Simulation summary

tetragonal Ga2AsP (100) [zincblende (110)]/scheelite-type SrZnF4 (001) interface, lattice match 2 by r2SCAN+rVV10 with HSE06 band edges → valence band offset E_v(film) − E_v(substrate) 4.84 eV, conduction band offset E_c(film) − E_c(substrate) -1.06 eV
rhombohedral InSe (0001)/trigonal SrGeTeO6 (11-20) interface, lattice match 2 by r2SCAN+rVV10 with HSE06 band edges → valence band offset E_v(film) − E_v(substrate) 3.08 eV, conduction band offset E_c(film) − E_c(substrate) -1.04 eV
cubic GaN (111)A/hexagonal YCuO2 (11-20) interface by r2SCAN+rVV10 with HSE06 band edges → valence band offset E_v(film) − E_v(substrate) -0.615 eV, conduction band offset E_c(film) − E_c(substrate) -1.54 eV
Pbca PdSe2(001) on F-43m GaAs(100), fit 2 by r2SCAN+rVV10 with HSE06 band edges → valence band offset E_v(film) − E_v(substrate) 0.150 eV
spinel MgIn2S4 (100)/tetragonal Ba2HfS4 (001) interface by r2SCAN+rVV10 with HSE06 band edges → valence band offset E_v(film) − E_v(substrate) -1.25 eV, conduction band offset E_c(film) − E_c(substrate) -0.148 eV
cubic LaP (100)/cubic InAs (100) interface by r2SCAN+rVV10 with HSE06 band edges → valence band offset E_v(film) − E_v(substrate) -0.260 eV, conduction band offset E_c(film) − E_c(substrate) -0.476 eV
M-LiTa3O8 (010)/hexagonal GaN (10-10) interface by r2SCAN+rVV10 with HSE06 band edges → valence band offset E_v(film) − E_v(substrate) -2.55 eV, conduction band offset E_c(film) − E_c(substrate) -0.841 eV
I-42d AgGaSe2(101) on Fm-3m PbTe(110) by r2SCAN+rVV10 with HSE06 band edges → valence band offset E_v(film) − E_v(substrate) -0.494 eV, conduction band offset E_c(film) − E_c(substrate) 0.509 eV
tetragonal AgTaF6 (001)/aragonite-type LaBO3 (101) interface by r2SCAN+rVV10 with HSE06 band edges → valence band offset E_v(film) − E_v(substrate) -1.04 eV, conduction band offset E_c(film) − E_c(substrate) -2.58 eV
Pnma YScO3(001) on Pnma CaZrO3(001) by r2SCAN+rVV10 with HSE06 band edges → valence band offset E_v(film) − E_v(substrate) 0.525 eV, conduction band offset E_c(film) − E_c(substrate) 1.20 eV
cubic GaP (110)/tetragonal SrHCl (001) interface by r2SCAN+rVV10 with HSE06 band edges → valence band offset E_v(film) − E_v(substrate) 1.36 eV, conduction band offset E_c(film) − E_c(substrate) -1.47 eV
tetragonal SnF4 (001)/cubic SrF2 (111) interface by r2SCAN+rVV10 with HSE06 band edges → valence band offset E_v(film) − E_v(substrate) -2.91 eV, conduction band offset E_c(film) − E_c(substrate) -6.43 eV
cubic BaF2 (110)/cubic Cu3VS4 (110) interface by r2SCAN+rVV10 with HSE06 band edges → valence band offset E_v(film) − E_v(substrate) -4.49 eV, conduction band offset E_c(film) − E_c(substrate) 2.35 eV
rock-salt MgO (100)/cubic Mg3NF3 (100) interface by r2SCAN+rVV10 with HSE06 band edges → valence band offset E_v(film) − E_v(substrate) -1.11 eV, conduction band offset E_c(film) − E_c(substrate) 0.0987 eV
rock-salt MgO (100)/hexagonal K3Sb (10-11) interface by r2SCAN+rVV10 with HSE06 band edges → valence band offset E_v(film) − E_v(substrate) -3.46 eV, conduction band offset E_c(film) − E_c(substrate) 2.36 eV
C2/m Al2O3(100) on F-43m AlSb(110) by r2SCAN+rVV10 with HSE06 band edges → valence band offset E_v(film) − E_v(substrate) -2.81 eV, conduction band offset E_c(film) − E_c(substrate) 2.27 eV
SiC (100) [F-43m]/pyrite-type RuSe2 (100) interface by r2SCAN+rVV10 with HSE06 band edges → valence band offset E_v(film) − E_v(substrate) -0.557 eV, conduction band offset E_c(film) − E_c(substrate) 0.441 eV
tetragonal HfO2 (101)/rhombohedral RbLaO2 (0001) interface by r2SCAN+rVV10 with HSE06 band edges → valence band offset E_v(film) − E_v(substrate) -4.88 eV, conduction band offset E_c(film) − E_c(substrate) -3.32 eV
tetragonal Ga2AsP (100) [zincblende (110)]/cubic MgTe2 (110) interface by r2SCAN+rVV10 with HSE06 band edges → valence band offset E_v(film) − E_v(substrate) 0.609 eV, conduction band offset E_c(film) − E_c(substrate) 0.626 eV
orthorhombic Sr2Sn (100)/tetragonal ZnGa2S4 (100) interface by r2SCAN+rVV10 with HSE06 band edges → valence band offset E_v(film) − E_v(substrate) 2.83 eV, conduction band offset E_c(film) − E_c(substrate) -0.216 eV
orthorhombic SnS (100)/hexagonal SrIn2P2 (0001) interface, lattice match 2 by r2SCAN+rVV10 with HSE06 band edges → valence band offset E_v(film) − E_v(substrate) -0.693 eV, conduction band offset E_c(film) − E_c(substrate) -0.467 eV
R-3m BaSiF6(11-20) on Fm-3m CaO(100) by r2SCAN+rVV10 with HSE06 band edges → valence band offset E_v(film) − E_v(substrate) -4.44 eV, conduction band offset E_c(film) − E_c(substrate) 0.565 eV
cubic RbCl (100)/trigonal AgScSe2 (10-10) interface by r2SCAN+rVV10 with HSE06 band edges → valence band offset E_v(film) − E_v(substrate) -2.49 eV, conduction band offset E_c(film) − E_c(substrate) 2.45 eV
rhombohedral NaInSe2 (10-14)/cubic Ge (110) interface, lattice match 2 by r2SCAN+rVV10 with HSE06 band edges → valence band offset E_v(film) − E_v(substrate) -1.90 eV, conduction band offset E_c(film) − E_c(substrate) -0.788 eV
InSe (0001) [P63/mmc]/cubic SrF2 (111) interface by r2SCAN+rVV10 with HSE06 band edges → valence band offset E_v(film) − E_v(substrate) 3.56 eV, conduction band offset E_c(film) − E_c(substrate) -4.39 eV
β-BeO2H2 (001)/cubic PbTe (100) interface by r2SCAN+rVV10 with HSE06 band edges → valence band offset E_v(film) − E_v(substrate) -4.62 eV, conduction band offset E_c(film) − E_c(substrate) 2.60 eV
Pnma GdGaO3(100) on R-3c NdAlO3(10-14) by r2SCAN+rVV10 with HSE06 band edges (remark: 4f levels left out) → valence band offset E_v(film) − E_v(substrate) -0.290 eV, conduction band offset E_c(film) − E_c(substrate) -0.142 eV
orthorhombic PbZrO3 (011)/orthorhombic GeSe (100) interface by r2SCAN+rVV10 with HSE06 band edges → valence band offset E_v(film) − E_v(substrate) -2.46 eV, conduction band offset E_c(film) − E_c(substrate) -0.256 eV
rhombohedral GeTe (11-20)/orthorhombic Cs2P3 (100) interface by r2SCAN+rVV10 with HSE06 band edges → valence band offset E_v(film) − E_v(substrate) -0.0187 eV, conduction band offset E_c(film) − E_c(substrate) -0.702 eV
tetragonal Ba2ZrO4 (001)/cuprite Cu2O (110) interface by r2SCAN+rVV10 with HSE06 band edges → valence band offset E_v(film) − E_v(substrate) -1.71 eV, conduction band offset E_c(film) − E_c(substrate) 0.945 eV
tetragonal Sr2TiO4 (001)/PbFCl-type LaSF (001) interface by r2SCAN+rVV10 with HSE06 band edges → valence band offset E_v(film) − E_v(substrate) -0.661 eV, conduction band offset E_c(film) − E_c(substrate) 0.520 eV
cubic KHgF3 (100)/cubic SnTe (100) interface, lattice match 2 by r2SCAN+rVV10 with HSE06 band edges → valence band offset E_v(film) − E_v(substrate) -2.15 eV, conduction band offset E_c(film) − E_c(substrate) -0.241 eV